Simulation summary

Task: estimate the transition-state theory on r2SCAN+rVV10 result for one CO molecule in SiO₂ glass (in the ring of 7 Si and 7 O forming one cell's limiting constriction, whose centre lies 2.09 Å from the nearest atom of the undistorted network, shortest contact 2.57 Å for C···O) (remark: not checked against measurements; a learned potential made the glass; uncertain by an order of magnitude or more; a real film may be far more permeable).
Answer: log10 of that cell's dilute-gas permeability in mol/(m s Pa) at 25 °C -28.1, log10 of that cell's dilute-gas permeability in mol/(m s Pa) at 200 °C -23.5, log10 of that cell's dilute-gas permeability in mol/(m s Pa) at 400 °C -21.1 and log10 of that cell's dilute-gas permeability in mol/(m s Pa) at 900 °C -18.5